Computed values

AgInGa₄Te₈ (C2, monoclinic) | r²SCAN+rVV10 | 11 component of the elastic stiffness tensor in Voigt notation 58.9 GPa | 12 component of the elastic stiffness tensor in Voigt notation 28.1 GPa | 13 component of the elastic stiffness tensor in Voigt notation 12.2 GPa | 22 component of the elastic stiffness tensor in Voigt notation 50.0 GPa | 23 component of the elastic stiffness tensor in Voigt notation 27.7 GPa | 33 component of the elastic stiffness tensor in Voigt notation 58.7 GPa
MoIr5 (Cmmm) | r2SCAN meta-GGA | 11 component of the elastic stiffness tensor in Voigt notation 589 GPa | 12 component of the elastic stiffness tensor in Voigt notation 255 GPa | 13 component of the elastic stiffness tensor in Voigt notation 246 GPa | 22 component of the elastic stiffness tensor in Voigt notation 588 GPa | 23 component of the elastic stiffness tensor in Voigt notation 239 GPa | 33 component of the elastic stiffness tensor in Voigt notation 591 GPa
BiSc(BO₃)₂ (R3̄, rhombohedral) | r2SCAN meta-GGA | 15 component of the elastic stiffness tensor in Voigt notation -12.2 GPa
Rh₄Sn₃As (Pm, monoclinic) | r2SCAN meta-GGA | 11 component of the elastic stiffness tensor in Voigt notation 252 GPa | 12 component of the elastic stiffness tensor in Voigt notation 140 GPa | 13 component of the elastic stiffness tensor in Voigt notation 118 GPa | 22 component of the elastic stiffness tensor in Voigt notation 140 GPa | 23 component of the elastic stiffness tensor in Voigt notation 117 GPa | 33 component of the elastic stiffness tensor in Voigt notation 171 GPa
Sr₇CaN₃ (P3m1, trigonal) | r²SCAN+rVV10 | 11 component of the elastic stiffness tensor in Voigt notation 62.7 GPa | 12 component of the elastic stiffness tensor in Voigt notation 20.7 GPa | 13 component of the elastic stiffness tensor in Voigt notation 5.4 GPa | 33 component of the elastic stiffness tensor in Voigt notation 55.7 GPa | 44 component of the elastic stiffness tensor in Voigt notation 3.2 GPa | 14 component of the elastic stiffness tensor in Voigt notation 1.1 GPa
AgGe2O2(AsO4) (C2/c) | r2SCAN meta-GGA | 44 component of the elastic stiffness tensor in Voigt notation 19.2 GPa | 55 component of the elastic stiffness tensor in Voigt notation 37.4 GPa | 66 component of the elastic stiffness tensor in Voigt notation 37.5 GPa | 15 component of the elastic stiffness tensor in Voigt notation 26.3 GPa | 25 component of the elastic stiffness tensor in Voigt notation 9.3 GPa | 35 component of the elastic stiffness tensor in Voigt notation 22.7 GPa
BaInBi₂ (C2/c, monoclinic) | r²SCAN+rVV10 | 11 component of the elastic stiffness tensor in Voigt notation 43.9 GPa | 12 component of the elastic stiffness tensor in Voigt notation 25.2 GPa | 13 component of the elastic stiffness tensor in Voigt notation 15.5 GPa | 22 component of the elastic stiffness tensor in Voigt notation 51.1 GPa | 23 component of the elastic stiffness tensor in Voigt notation 16.0 GPa | 33 component of the elastic stiffness tensor in Voigt notation 75.8 GPa
Nb2Be17 (R-3m) | r2SCAN meta-GGA | 11 component of the elastic stiffness tensor in Voigt notation 358 GPa | 12 component of the elastic stiffness tensor in Voigt notation 48.2 GPa | 13 component of the elastic stiffness tensor in Voigt notation 25.2 GPa | 33 component of the elastic stiffness tensor in Voigt notation 381 GPa | 44 component of the elastic stiffness tensor in Voigt notation 160 GPa | 14 component of the elastic stiffness tensor in Voigt notation -11.2 GPa